DFT results

Ruddlesden-Popper Ba4Zr3S10 in I4/mmm, tetragonal (-1.5% [110] uniaxial strain) was studied in TM, where its calculated bandgap equals 0.53 eV.
BaSrHfS4 in Cmmm, orthorhombic was studied in rVV10 (remark: doubtful: it includes the strain energy of another functional's geometry), where its E_f equals -2.05 eV atom⁻¹.
Within HSE06 hybrid DFT, CsB3S5 in P1 is found to have a CBM effective mass of 1.11 m0.
YAlSi2 in P-3m1 was studied in r2SCAN meta-GGA, where its bulk modulus equals 85 GPa.